[DFT (r2SCAN)] Cu2Au4Al (I4/mmm): Cu-site V_zz = -1.74 ×10²¹ V/m², electric field gradient asymmetry η at the copper nucleus = 0.22, Cu quadrupolar coupling magnitude = 9.26 MHz, highest-frequency Cu NQR line = 4.67 MHz, Al-site V_zz = -0.47 ×10²¹ V/m², electric field gradient asymmetry η at the aluminum nucleus = 0.00
[r2SCAN+U] Na2MoF6 (P4_2/mnm): Na-site V_zz = 0.65 ×10²¹ V/m², electric field gradient asymmetry η at the sodium nucleus = 0.70, Na quadrupolar coupling magnitude = 1.63 MHz, highest-frequency Na NQR line = 0.878 MHz, Mo-site V_zz = -15.9 ×10²¹ V/m², electric field gradient asymmetry η at the molybdenum nucleus = 0.02
[r2SCAN+rVV10] MgIn4SnSe8 (R3m): Mg-site V_zz = -0.13 ×10²¹ V/m², electric field gradient asymmetry η at the magnesium nucleus = 0.00, Mg quadrupolar coupling magnitude = 0.648 MHz, highest-frequency Mg NQR line = 0.195 MHz, Sn-site V_zz = -1.69 ×10²¹ V/m², electric field gradient asymmetry η at the tin nucleus = 0.00
[DFT (r2SCAN)] Na2Mn2OSe2 (I4/mmm): Se-site V_zz = 3.80 ×10²¹ V/m², electric field gradient asymmetry η at the selenium nucleus = 0.00